Relaxed structures from a DFT study of N on O's site next to Na on Zn's site in ZnO (P63mc)

They can include metastable forms and reference structures, such as a clean host or a free molecule. Learned potentials proposed many of the starting structures, and made any amorphous part.

A periodic cell (NNaO149Zn149, charge -1, net moment 1 μB), relaxed in DD-r2SCAN (23.1% exact exchange):
300
Lattice="16.1289 0 0 -8.0644 13.968 0 0 0 15.5288" pbc="T T T"
Zn 9.677 1.866 0.001
Zn -3.23 7.448 0.001
Zn 6.454 7.448 0.001
Zn 1.612 10.243 0
O -0.028 1.878 1.984
O 3.253 1.878 1.984
O 6.464 1.866 1.969
O 9.677 1.865 1.973
O 12.89 1.866 1.969
O -1.623 4.666 1.969
O 1.612 4.661 1.962
O 4.847 4.666 1.969
O 8.067 4.658 1.966
O 11.286 4.658 1.966
O -3.229 7.448 1.973
O 6.453 7.448 1.973
O 9.677 7.446 1.966
O -0.001 7.453 1.969
O 3.226 7.453 1.969
O -4.836 10.23 1.969
O -1.611 10.241 1.969
O 1.612 10.243 1.972
O 4.835 10.241 1.969
O 8.06 10.23 1.969
O -6.452 13.005 1.984
O -3.222 13.034 1.962
O 0.003 13.036 1.969
O 3.222 13.036 1.969
O 6.446 13.034 1.962
Zn 1.612 0.931 2.518
Zn 4.847 0.93 2.576
Zn 8.067 0.929 2.585
Zn 11.286 0.929 2.585
Zn 14.507 0.93 2.576
Zn -0.004 3.733 2.576
Zn 3.228 3.733 2.576
Zn 6.453 3.726 2.581
Zn 9.677 3.726 2.586
Zn 12.9 3.726 2.581
Zn -1.613 6.523 2.585
Zn 1.612 6.519 2.577
Zn 4.838 6.523 2.585
Zn 8.065 6.518 2.586
Zn 11.288 6.518 2.586
Zn -3.223 9.31 2.585
Zn 0 9.313 2.587
Zn 3.224 9.313 2.587
Zn 6.447 9.31 2.585
Zn 9.677 9.31 2.581
Zn -4.833 12.099 2.576
Zn -1.613 12.106 2.577
Zn 1.612 12.105 2.587
Zn 4.838 12.106 2.577
Zn 8.058 12.099 2.576
O 1.612 0.931 4.513
O 1.612 6.524 4.549
O -1.609 12.103 4.549
O 4.833 12.103 4.549
O 4.845 0.93 4.55
O 8.067 0.929 4.556
O 11.287 0.929 4.556
O 14.509 0.93 4.55
O -0.003 3.731 4.55
O 3.227 3.731 4.55
O 6.455 3.727 4.552
O 9.677 3.726 4.557
O 12.899 3.727 4.552
O -1.613 6.522 4.556
O 4.838 6.522 4.556
O 8.064 6.518 4.557
O 11.289 6.518 4.557
O -3.223 9.31 4.556
O 0 9.313 4.558
O 3.224 9.313 4.558
O 6.448 9.31 4.556
O 9.677 9.308 4.552
O -4.835 12.101 4.55
O 1.612 12.105 4.558
O 8.059 12.101 4.55
Zn 0.006 1.858 5.144
Zn 3.218 1.858 5.144
Zn -6.452 13.045 5.144
Zn 6.452 1.864 5.166
Zn 9.677 1.863 5.174
Zn 12.902 1.864 5.166
Zn -1.615 4.656 5.166
Zn 1.612 4.659 5.159
Zn 4.839 4.656 5.166
Zn 8.064 4.656 5.175
Zn 11.289 4.656 5.175
Zn -3.227 7.45 5.174
Zn 0.001 7.449 5.173
Zn 3.224 7.449 5.173
Zn 6.451 7.45 5.174
Zn 9.677 7.45 5.175
Zn -4.84 10.242 5.166
Zn -1.613 10.245 5.173
Zn 1.612 10.243 5.176
Zn 4.838 10.245 5.173
Zn 8.064 10.242 5.166
Zn -3.224 13.036 5.159
Zn -0.002 13.036 5.173
Zn 3.226 13.036 5.173
Zn 6.449 13.036 5.159
O 0.003 1.86 7.118
O 3.222 1.86 7.118
O 6.455 1.865 7.134
O 9.677 1.863 7.143
O 12.899 1.865 7.134
O -1.618 4.658 7.134
O 1.612 4.662 7.126
O 4.842 4.658 7.134
O 8.065 4.657 7.144
O 11.289 4.657 7.144
O -3.227 7.45 7.143
O 6.451 7.45 7.143
O 9.677 7.449 7.144
O 0 7.45 7.143
O 3.224 7.45 7.143
O -4.84 10.239 7.134
O -1.612 10.244 7.143
O 1.612 10.243 7.146
O 4.837 10.244 7.143
O 8.064 10.239 7.134
O -6.452 13.041 7.118
O -3.221 13.034 7.126
O 0 13.036 7.143
O 3.225 13.036 7.143
O 6.446 13.034 7.126
Zn 4.835 0.931 7.74
Zn 14.519 0.931 7.74
Zn 0.001 3.722 7.74
Zn 3.223 3.722 7.74
Zn -4.841 12.109 7.74
Zn 8.065 12.109 7.74
Zn 1.612 0.931 7.762
Zn 8.061 0.932 7.76
Zn 11.292 0.932 7.76
Zn 6.449 3.724 7.761
Zn 9.677 3.724 7.763
Zn 12.905 3.724 7.761
Zn -1.613 6.516 7.76
Zn 1.612 6.515 7.764
Zn 4.837 6.516 7.76
Zn 8.063 6.519 7.763
Zn 11.29 6.519 7.763
Zn -3.228 9.314 7.76
Zn -0.002 9.311 7.764
Zn 3.226 9.311 7.764
Zn 6.452 9.314 7.76
Zn 9.677 9.315 7.761
Zn -1.617 12.108 7.764
Zn 1.612 12.107 7.764
Zn 4.841 12.108 7.764
O 1.612 0.931 9.729
O 4.851 0.923 9.699
O 8.066 0.93 9.727
O 11.287 0.93 9.727
O 14.502 0.923 9.699
O 0 3.74 9.699
O 3.224 3.74 9.699
O 6.45 3.725 9.728
O 9.677 3.726 9.732
O 12.903 3.725 9.728
O -1.614 6.521 9.727
O 1.612 6.521 9.732
O 4.838 6.521 9.727
O 8.065 6.518 9.732
O 11.289 6.518 9.732
O -3.224 9.311 9.727
O -0.001 9.312 9.733
O 3.225 9.312 9.733
O 6.448 9.311 9.727
O 9.677 9.313 9.728
O -4.825 12.099 9.699
O -1.612 12.105 9.732
O 1.612 12.106 9.733
O 4.836 12.105 9.732
O 8.05 12.099 9.699
Zn -0.013 1.87 10.346
Zn 3.238 1.87 10.346
Zn 6.444 1.858 10.349
Zn 9.677 1.862 10.348
Zn 12.909 1.858 10.349
Zn 1.612 4.647 10.347
Zn -1.606 4.652 10.349
Zn 4.831 4.652 10.349
Zn -3.226 7.45 10.348
Zn 6.45 7.45 10.348
Zn 1.612 10.243 10.349
Zn -4.839 10.252 10.349
Zn 8.064 10.252 10.349
Zn -6.452 13.022 10.346
Zn -3.234 13.041 10.347
Zn 6.459 13.041 10.347
Zn 8.061 4.654 10.351
Zn 11.293 4.654 10.351
Zn -0.001 7.447 10.35
Zn 3.226 7.447 10.35
Zn 9.677 7.453 10.351
Zn -1.616 10.244 10.35
Zn 4.841 10.244 10.35
Zn -0.003 13.039 10.35
Zn 3.227 13.039 10.35
O 6.497 1.866 12.312
O 9.677 1.864 12.316
O 12.856 1.866 12.312
O -0.175 1.963 12.253
O 3.4 1.963 12.253
O -1.64 4.695 12.312
O 1.612 4.666 12.318
O 4.864 4.695 12.312
O 8.068 4.659 12.32
O 11.285 4.659 12.32
O -3.228 7.449 12.316
O 6.452 7.449 12.316
O 9.677 7.445 12.32
O 0.002 7.457 12.321
O 3.222 7.457 12.321
O -4.819 10.201 12.312
O -1.606 10.242 12.321
O 1.612 10.243 12.32
O 4.831 10.242 12.321
O 8.043 10.201 12.312
O -6.452 12.835 12.253
O -3.218 13.032 12.318
O 0.004 13.031 12.321
O 3.22 13.031 12.321
O 6.442 13.032 12.318
Na 1.612 0.931 12.891
Zn 4.861 0.941 12.927
Zn 8.077 0.925 12.941
Zn 11.276 0.925 12.941
Zn 14.492 0.941 12.927
Zn -0.021 3.74 12.927
Zn 3.245 3.74 12.927
Zn 6.446 3.722 12.926
Zn 9.677 3.724 12.933
Zn 12.907 3.722 12.926
Zn -1.614 6.533 12.941
Zn 1.612 6.517 12.938
Zn 4.839 6.533 12.941
Zn 8.063 6.519 12.933
Zn 11.291 6.519 12.933
Zn -3.214 9.304 12.941
Zn 0.003 9.314 12.94
Zn 3.222 9.314 12.94
Zn 6.439 9.304 12.941
Zn 9.677 9.317 12.926
Zn -4.837 12.081 12.927
Zn -1.615 12.107 12.938
Zn 1.612 12.102 12.94
Zn 4.839 12.107 12.938
Zn 8.061 12.081 12.927
O 4.882 0.934 14.907
O 8.078 0.927 14.912
O 11.275 0.927 14.912
O 14.471 0.934 14.907
O 6.461 3.731 14.904
O 9.677 3.725 14.908
O 12.893 3.731 14.904
O -0.025 3.761 14.907
O 3.25 3.761 14.907
O -1.617 6.533 14.912
O 1.612 6.522 14.911
O 4.841 6.533 14.912
O 8.064 6.519 14.908
O 11.29 6.519 14.908
O -3.215 9.302 14.912
O 0.002 9.314 14.912
O 3.223 9.314 14.912
O 6.44 9.302 14.912
O 9.677 9.301 14.904
O -4.82 12.066 14.907
O -1.611 12.104 14.911
O 1.612 12.103 14.912
O 4.835 12.104 14.911
O 8.045 12.066 14.907
N 1.612 0.931 15.181
Zn -0.033 1.881 15.506
Zn 3.258 1.881 15.506
Zn 6.471 1.869 15.523
Zn 12.882 1.869 15.523
Zn 1.612 4.643 15.511
Zn -1.63 4.67 15.523
Zn 4.854 4.67 15.523
Zn 8.067 4.658 15.522
Zn 11.286 4.658 15.522
Zn 0.001 7.449 15.525
Zn 3.223 7.449 15.525
Zn 9.677 7.445 15.522
Zn -4.835 10.223 15.523
Zn -1.613 10.245 15.525
Zn 4.837 10.245 15.525
Zn 8.06 10.223 15.523
Zn -6.452 12.999 15.506
Zn -3.238 13.043 15.511
Zn -0.002 13.035 15.525
Zn 3.226 13.035 15.525
Zn 6.462 13.043 15.511

A periodic cell (NNaO149Zn149, charge +2, net moment 2 μB), relaxed in r2SCAN:
300
Lattice="16.1778 0 0 -8.0889 14.0103 0 0 0 15.6339" pbc="T T T"
Zn 9.675 1.886 0.002
Zn 12.779 1.964 0.023
Zn -1.63 4.708 0.004
Zn 1.62 4.651 0.006
Zn 11.305 4.693 0.002
Zn -3.203 7.446 0.002
Zn 6.415 7.389 -0.001
Zn -4.732 10.233 0.009
Zn 4.813 10.256 0.033
Zn 3.139 13.068 -0.001
Zn 3.433 1.928 0.058
Na -6.671 12.371 0.13
Zn -0.365 2.03 0.187
Zn 8.049 9.718 0.18
Zn 6.009 13.323 0.202
O 3.212 1.859 1.977
O 6.463 1.875 1.971
O 9.701 1.878 1.974
O 12.934 1.866 1.989
O -1.619 4.665 1.976
O 1.614 4.661 1.977
O 4.846 4.669 1.971
O 8.087 4.688 1.967
O 11.318 4.681 1.975
O -3.236 7.468 1.974
O 0.002 7.466 1.969
O 3.239 7.47 1.969
O 6.473 7.496 1.968
O 9.699 7.507 1.968
O -4.847 10.281 1.981
O -1.612 10.272 1.96
O 1.624 10.275 1.972
O 4.856 10.279 1.998
O 8.082 10.296 1.988
O -3.237 13.078 1.976
O 0.008 13.083 1.968
O 3.248 13.078 1.971
O 6.451 13.085 2.026
O -0.044 1.884 2.071
O -6.503 13.04 2.191
Zn 1.6 0.899 2.63
Zn 4.857 0.924 2.614
Zn 8.081 0.936 2.603
Zn 11.299 0.936 2.622
Zn 3.231 3.738 2.623
Zn 6.474 3.742 2.6
Zn 9.698 3.746 2.608
Zn 12.932 3.753 2.62
Zn -1.616 6.543 2.609
Zn 1.619 6.538 2.601
Zn 4.851 6.536 2.608
Zn 8.091 6.547 2.608
Zn 11.321 6.55 2.609
Zn -3.219 9.34 2.604
Zn 0.001 9.337 2.596
Zn 3.222 9.329 2.614
Zn -1.614 12.141 2.587
Zn 1.61 12.14 2.605
Zn 14.522 0.956 2.731
Zn 0.001 3.779 2.667
Zn 6.441 9.336 2.675
Zn 9.744 9.357 2.659
Zn 4.81 12.118 2.684
Zn -4.844 12.157 2.651
Zn 8.064 12.156 2.738
O 1.608 0.945 4.625
O 4.852 0.942 4.582
O 8.09 0.937 4.573
O 11.319 0.935 4.589
O -0.006 3.744 4.624
O 3.236 3.738 4.588
O 6.475 3.745 4.571
O 9.705 3.742 4.578
O 12.937 3.74 4.588
O -1.617 6.536 4.579
O 1.621 6.538 4.574
O 4.856 6.543 4.576
O 8.088 6.546 4.576
O 11.319 6.545 4.578
O -3.232 9.335 4.575
O 0.005 9.337 4.57
O 3.239 9.34 4.584
O 6.473 9.343 4.625
O 9.695 9.348 4.613
O -4.846 12.138 4.638
O -1.609 12.14 4.563
O 1.623 12.142 4.575
O 4.847 12.144 4.634
O 14.544 0.928 4.672
O 8.052 12.131 4.69
Zn 3.237 1.87 5.221
Zn 6.476 1.877 5.198
Zn 9.696 1.877 5.212
Zn 12.911 1.887 5.245
Zn -1.631 4.681 5.23
Zn 1.624 4.681 5.221
Zn 4.859 4.673 5.204
Zn 8.089 4.675 5.209
Zn 11.317 4.679 5.213
Zn -3.233 7.471 5.208
Zn 0.002 7.473 5.204
Zn 3.234 7.469 5.211
Zn 6.471 7.458 5.228
Zn 9.705 7.466 5.221
Zn -4.837 10.266 5.222
Zn -1.611 10.275 5.195
Zn 1.614 10.273 5.207
Zn 4.839 10.265 5.245
Zn -6.47 13.079 5.23
Zn -3.215 13.079 5.2
Zn 0.001 13.078 5.198
Zn 3.214 13.086 5.235
Zn 0.003 1.88 5.251
Zn 8.087 10.26 5.29
Zn 6.447 13.074 5.31
O -0.002 1.875 7.229
O 3.243 1.872 7.201
O 6.485 1.878 7.171
O 9.707 1.874 7.185
O 12.927 1.878 7.213
O -1.624 4.672 7.2
O 1.619 4.677 7.191
O 4.863 4.675 7.177
O 8.092 4.676 7.183
O 11.321 4.674 7.187
O -3.234 7.466 7.182
O 0.003 7.47 7.179
O 3.237 7.47 7.185
O 6.473 7.467 7.199
O 9.706 7.466 7.192
O -4.845 10.257 7.194
O -1.611 10.271 7.169
O 1.619 10.275 7.181
O 4.847 10.269 7.214
O -6.48 13.073 7.238
O -3.216 13.078 7.174
O 0.006 13.08 7.173
O 3.228 13.082 7.204
O 8.087 10.272 7.266
O 6.465 13.072 7.283
Zn 1.626 0.947 7.814
Zn 4.878 0.934 7.782
Zn 8.091 0.933 7.804
Zn 11.309 0.938 7.83
Zn 14.545 0.959 7.821
Zn 6.477 3.739 7.807
Zn 9.704 3.74 7.812
Zn 0.001 3.757 7.818
Zn 3.243 3.753 7.794
Zn 12.934 3.751 7.827
Zn -1.613 6.544 7.813
Zn 1.617 6.544 7.816
Zn 4.849 6.535 7.816
Zn 8.092 6.533 7.825
Zn 11.329 6.538 7.814
Zn -3.215 9.332 7.805
Zn 0.001 9.338 7.804
Zn 3.22 9.331 7.82
Zn 6.453 9.323 7.83
Zn 9.727 9.323 7.819
Zn -4.824 12.132 7.768
Zn -1.603 12.135 7.797
Zn 1.607 12.138 7.815
Zn 4.821 12.131 7.836
Zn 8.089 12.14 7.872
O 4.889 0.927 9.758
O 8.099 0.931 9.78
O 11.321 0.933 9.806
O 1.633 0.955 9.821
O 14.544 0.958 9.808
O 6.478 3.74 9.785
O 9.707 3.74 9.79
O 12.942 3.747 9.803
O 0.004 3.75 9.799
O 3.243 3.767 9.771
O -1.609 6.536 9.789
O 1.619 6.537 9.792
O 4.85 6.539 9.793
O 8.094 6.541 9.803
O 11.33 6.538 9.792
O -3.213 9.329 9.78
O 0.005 9.333 9.78
O 3.228 9.332 9.796
O 6.449 9.323 9.813
O 9.728 9.323 9.8
O -4.806 12.118 9.753
O -1.597 12.13 9.771
O 1.614 12.135 9.791
O 4.823 12.13 9.817
O 8.08 12.135 9.916
Zn 3.305 1.903 10.33
Zn -6.386 13.074 10.295
Zn -0.016 1.893 10.382
Zn 6.492 1.872 10.406
Zn 9.7 1.875 10.415
Zn 12.916 1.891 10.427
Zn -1.617 4.679 10.421
Zn 1.626 4.677 10.418
Zn 4.867 4.673 10.412
Zn 8.092 4.668 10.419
Zn 11.319 4.674 10.416
Zn 6.467 7.446 10.424
Zn -3.225 7.467 10.406
Zn 0.004 7.473 10.412
Zn 3.23 7.467 10.417
Zn 9.719 7.453 10.429
Zn 8.092 10.186 10.366
Zn -4.821 10.258 10.399
Zn -1.604 10.271 10.409
Zn 1.61 10.269 10.414
Zn 4.83 10.26 10.427
Zn -3.199 13.075 10.389
Zn -0.001 13.078 10.409
Zn 3.203 13.081 10.429
Zn 6.397 13.114 10.363
O 3.321 1.899 12.317
O -6.418 13.052 12.336
O 0.004 1.847 12.39
O 6.497 1.879 12.383
O 9.71 1.877 12.393
O 12.933 1.876 12.407
O -1.607 4.656 12.403
O 1.623 4.651 12.403
O 4.867 4.671 12.391
O 8.094 4.68 12.4
O 11.322 4.674 12.395
O -3.223 7.46 12.383
O 0.009 7.465 12.39
O 3.231 7.467 12.397
O 6.473 7.466 12.406
O 9.71 7.477 12.413
O 8.092 10.249 12.409
O -4.839 10.252 12.37
O -1.607 10.275 12.386
O 1.62 10.268 12.392
O 4.85 10.274 12.411
Zn 8.094 12.147 12.424
O -3.212 13.086 12.359
O 0.001 13.078 12.386
O 3.229 13.078 12.411
O 6.451 13.092 12.409
Zn 1.694 0.954 12.674
Zn 4.899 0.925 13.005
Zn 8.099 0.93 13.011
Zn 11.311 0.938 13.018
Zn 14.546 0.959 13.016
Zn 0.007 3.728 13.018
Zn 3.255 3.743 13.009
Zn 6.482 3.736 13.018
Zn 9.707 3.74 13.019
Zn 12.938 3.752 13.014
Zn -1.606 6.535 13.007
Zn 1.616 6.528 13.019
Zn 4.845 6.532 13.005
Zn 8.094 6.537 13.024
Zn 11.34 6.54 13.006
Zn -3.213 9.328 13.004
Zn 0.002 9.332 13.014
Zn 3.222 9.33 13.023
Zn 6.451 9.325 13.002
Zn 9.743 9.339 13.015
Zn -4.785 12.115 13.024
Zn -1.612 12.14 13.021
Zn 1.601 12.132 13.009
Zn 4.828 12.133 13.013
N 1.936 0.896 14.732
O -4.724 12.027 14.941
O 4.92 0.922 14.986
O 8.101 0.926 14.989
O 11.278 0.918 15.003
O 14.398 0.983 15.003
O -0.013 3.718 15.007
O 3.242 3.726 14.994
O 6.478 3.745 15.001
O 9.704 3.748 15.001
O 12.931 3.778 14.999
O -1.596 6.533 14.985
O 1.613 6.506 14.998
O 4.819 6.518 14.987
O 11.343 6.546 14.989
O 8.093 6.572 15.013
O -3.178 9.283 14.979
O 0.012 9.322 14.99
O 3.231 9.328 15.003
O 6.417 9.308 14.994
O 9.724 9.375 15.015
O -1.602 12.134 14.994
O 1.591 12.116 14.988
O 4.82 12.123 15.005
O 0.892 0.46 15.274
Zn 6.518 1.875 15.631
Zn 4.86 4.666 15.632
Zn 8.09 4.683 15.627
Zn 9.753 7.436 15.631
Zn 0.011 7.467 15.628
Zn 3.209 7.46 15.629
Zn -1.595 10.273 15.614
Zn 1.607 10.257 15.631
Zn -3.247 13.051 15.625
Zn -0.015 13.075 15.627

A periodic cell (NNaO149Zn149, charge -1, net moment 1 μB), relaxed in r2SCAN:
300
Lattice="16.1778 0 0 -8.0889 14.0103 0 0 0 15.6339" pbc="T T T"
Zn 9.706 1.872 0.004
Zn -3.24 7.47 0.004
Zn 0.002 7.472 -0.001
Zn 3.233 7.472 -0.001
Zn 6.474 7.47 0.004
Zn -1.618 10.277 -0.001
Zn 1.617 10.274 0.003
Zn 4.852 10.277 -0.001
Zn -0.002 13.075 -0.001
Zn 3.237 13.075 -0.001
O -0.03 1.885 1.994
O 3.264 1.885 1.994
O 6.484 1.872 1.979
O 9.706 1.871 1.983
O 12.928 1.872 1.979
O -1.628 4.68 1.979
O 1.617 4.675 1.971
O 4.862 4.68 1.979
O 8.092 4.672 1.976
O 11.32 4.672 1.976
O -3.239 7.471 1.983
O -0.001 7.476 1.979
O 3.235 7.476 1.979
O 6.473 7.471 1.983
O 9.706 7.468 1.976
O -4.85 10.261 1.979
O -1.616 10.272 1.979
O 1.617 10.274 1.982
O 4.85 10.272 1.979
O 8.085 10.261 1.979
O -6.472 13.042 1.994
O -3.232 13.074 1.971
O 0.003 13.075 1.979
O 3.232 13.075 1.979
O 6.466 13.074 1.971
Zn 1.617 0.934 2.534
Zn 4.863 0.932 2.596
Zn 8.092 0.932 2.606
Zn 11.32 0.932 2.606
Zn 14.549 0.932 2.596
Zn -0.004 3.746 2.596
Zn 3.238 3.746 2.596
Zn 6.473 3.738 2.601
Zn 9.706 3.738 2.607
Zn 12.939 3.738 2.602
Zn -1.618 6.543 2.606
Zn 1.617 6.538 2.598
Zn 4.852 6.543 2.606
Zn 8.09 6.537 2.606
Zn 11.322 6.537 2.606
Zn -3.232 9.338 2.606
Zn 0 9.341 2.608
Zn 3.234 9.341 2.608
Zn 6.466 9.338 2.606
Zn 9.706 9.338 2.602
Zn -4.847 12.135 2.596
Zn -1.618 12.142 2.598
Zn 1.617 12.142 2.608
Zn 4.853 12.142 2.598
Zn 8.081 12.135 2.596
O 1.617 0.934 4.537
O 4.859 0.933 4.577
O 8.091 0.932 4.584
O 11.321 0.932 4.584
O 14.553 0.933 4.577
O -0.003 3.742 4.577
O 3.237 3.742 4.577
O 6.474 3.738 4.58
O 9.706 3.737 4.585
O 12.938 3.738 4.58
O -1.618 6.542 4.584
O 1.617 6.544 4.576
O 4.852 6.542 4.584
O 8.089 6.538 4.585
O 11.323 6.538 4.585
O -3.233 9.339 4.584
O 0 9.341 4.586
O 3.234 9.341 4.586
O 6.467 9.339 4.584
O 9.706 9.336 4.58
O -4.85 12.138 4.577
O -1.614 12.14 4.577
O 1.617 12.141 4.586
O 4.848 12.14 4.576
O 8.084 12.138 4.577
Zn 0.007 1.864 5.181
Zn 3.227 1.864 5.181
Zn 6.471 1.869 5.204
Zn 9.706 1.868 5.212
Zn 12.941 1.869 5.204
Zn -1.62 4.67 5.204
Zn 1.617 4.673 5.197
Zn 4.854 4.67 5.204
Zn 8.088 4.67 5.214
Zn 11.324 4.67 5.214
Zn -3.236 7.472 5.212
Zn 0.001 7.472 5.212
Zn 3.233 7.472 5.212
Zn 6.471 7.472 5.212
Zn 9.706 7.472 5.214
Zn -4.855 10.273 5.204
Zn -1.618 10.276 5.212
Zn 1.617 10.274 5.215
Zn 4.852 10.276 5.212
Zn 8.089 10.273 5.204
Zn -6.472 13.086 5.181
Zn -3.234 13.075 5.197
Zn -0.002 13.075 5.212
Zn 3.236 13.075 5.212
Zn 6.468 13.075 5.197
O 0.003 1.866 7.163
O 3.231 1.866 7.163
O 6.474 1.871 7.179
O 9.706 1.868 7.188
O 12.938 1.871 7.179
O -1.623 4.672 7.179
O 1.617 4.676 7.171
O 4.857 4.672 7.179
O 8.089 4.671 7.19
O 11.323 4.671 7.19
O -3.236 7.472 7.188
O 0 7.473 7.188
O 3.234 7.473 7.188
O 6.471 7.472 7.188
O 9.706 7.472 7.19
O -4.854 10.27 7.179
O -1.617 10.275 7.188
O 1.617 10.274 7.192
O 4.852 10.275 7.188
O 8.089 10.27 7.179
O -6.472 13.081 7.163
O -3.231 13.073 7.171
O -0.001 13.075 7.188
O 3.235 13.075 7.188
O 6.465 13.073 7.171
Zn 1.617 0.934 7.818
Zn 4.849 0.934 7.795
Zn 8.086 0.934 7.816
Zn 11.326 0.935 7.816
Zn 14.563 0.934 7.795
Zn 0.001 3.733 7.795
Zn 3.233 3.733 7.795
Zn 6.468 3.735 7.817
Zn 9.706 3.736 7.819
Zn 12.944 3.735 7.817
Zn -1.618 6.536 7.816
Zn 1.617 6.534 7.82
Zn 4.852 6.536 7.816
Zn 8.088 6.539 7.819
Zn 11.324 6.539 7.819
Zn -3.238 9.342 7.816
Zn -0.002 9.34 7.82
Zn 3.236 9.34 7.82
Zn 6.472 9.342 7.816
Zn 9.706 9.343 7.817
Zn -4.855 12.146 7.795
Zn -1.622 12.145 7.82
Zn 1.617 12.144 7.82
Zn 4.856 12.145 7.82
Zn 8.09 12.146 7.795
O 1.617 0.934 9.792
O 4.865 0.925 9.761
O 8.09 0.933 9.79
O 11.322 0.933 9.79
O 14.547 0.925 9.761
O 6.469 3.736 9.791
O 9.706 3.737 9.794
O 12.943 3.736 9.791
O 0.001 3.751 9.761
O 3.234 3.751 9.761
O -1.618 6.541 9.79
O 1.617 6.54 9.795
O 4.853 6.541 9.79
O 8.089 6.538 9.794
O 11.323 6.538 9.794
O -3.234 9.339 9.79
O -0.001 9.34 9.796
O 3.235 9.34 9.796
O 6.468 9.339 9.79
O 9.706 9.342 9.791
O -4.84 12.136 9.761
O -1.617 12.142 9.795
O 1.617 12.142 9.796
O 4.851 12.142 9.795
O 8.074 12.136 9.761
Zn -0.013 1.875 10.418
Zn 3.247 1.875 10.418
Zn 6.463 1.864 10.422
Zn 9.706 1.867 10.421
Zn 12.949 1.864 10.422
Zn -1.611 4.666 10.422
Zn 1.617 4.66 10.422
Zn 4.845 4.666 10.422
Zn 8.085 4.668 10.424
Zn 11.327 4.668 10.424
Zn -3.235 7.473 10.421
Zn -0.001 7.469 10.424
Zn 3.235 7.469 10.424
Zn 6.47 7.473 10.421
Zn 9.706 7.476 10.424
Zn -4.854 10.283 10.422
Zn -1.621 10.275 10.424
Zn 1.617 10.274 10.422
Zn 4.855 10.275 10.424
Zn 8.088 10.283 10.422
Zn -6.472 13.062 10.418
Zn -3.245 13.081 10.422
Zn -0.003 13.078 10.424
Zn 3.237 13.078 10.424
Zn 6.479 13.081 10.422
O -0.175 1.969 12.332
O 3.41 1.969 12.332
O -6.472 12.875 12.332
O 6.517 1.871 12.393
O 9.706 1.87 12.396
O 12.895 1.871 12.393
O -1.645 4.709 12.393
O 1.617 4.679 12.399
O 4.879 4.709 12.393
O 8.093 4.673 12.4
O 11.319 4.673 12.4
O -3.238 7.471 12.396
O 0.003 7.479 12.401
O 3.232 7.479 12.401
O 6.472 7.471 12.396
O 9.706 7.467 12.4
O -4.833 10.232 12.393
O 8.068 10.232 12.393
O -1.611 10.274 12.401
O 1.617 10.274 12.4
O 4.845 10.274 12.401
O -3.229 13.072 12.399
O 0.004 13.07 12.401
O 3.231 13.07 12.401
O 6.463 13.072 12.399
Na 1.617 0.934 12.991
Zn 4.875 0.945 13.019
Zn 8.102 0.927 13.032
Zn 11.31 0.927 13.032
Zn 14.537 0.945 13.019
Zn -0.022 3.75 13.019
Zn 3.256 3.75 13.019
Zn 6.466 3.734 13.016
Zn 9.706 3.735 13.023
Zn 12.946 3.734 13.016
Zn 1.617 6.536 13.029
Zn 8.087 6.539 13.023
Zn 11.325 6.539 13.023
Zn -1.619 6.553 13.032
Zn 4.853 6.553 13.032
Zn -3.223 9.332 13.032
Zn 0.003 9.342 13.031
Zn 3.232 9.342 13.031
Zn 6.458 9.332 13.032
Zn 9.706 9.346 13.016
Zn -4.853 12.117 13.019
Zn -1.62 12.143 13.029
Zn 1.617 12.139 13.031
Zn 4.855 12.143 13.029
Zn 8.087 12.117 13.019
O 4.894 0.939 15.005
O 8.102 0.929 15.01
O 11.31 0.929 15.01
O 14.518 0.939 15.005
O 6.48 3.742 15.001
O 9.706 3.736 15.005
O 12.932 3.742 15.001
O -0.026 3.769 15.005
O 3.26 3.769 15.005
O 1.617 6.54 15.009
O 8.088 6.538 15.005
O 11.324 6.538 15.005
O -1.621 6.552 15.01
O 4.855 6.552 15.01
O -3.225 9.331 15.01
O 0.002 9.342 15.01
O 3.232 9.342 15.01
O 6.46 9.331 15.01
O 9.706 9.329 15.001
O -4.838 12.104 15.005
O -1.617 12.141 15.009
O 1.617 12.14 15.01
O 4.851 12.141 15.009
O 8.072 12.104 15.005
N 1.617 0.934 15.291
Zn -0.022 1.881 15.614
Zn 3.257 1.881 15.614
Zn 6.489 1.876 15.631
Zn 12.923 1.876 15.631
Zn -1.634 4.683 15.631
Zn 1.617 4.655 15.618
Zn 4.869 4.683 15.631
Zn 8.092 4.672 15.63
Zn 11.32 4.672 15.63
Zn 9.706 7.468 15.63
Zn -4.851 10.254 15.631
Zn 8.085 10.254 15.631
Zn -6.472 13.051 15.614
Zn -3.249 13.084 15.618
Zn 6.483 13.084 15.618
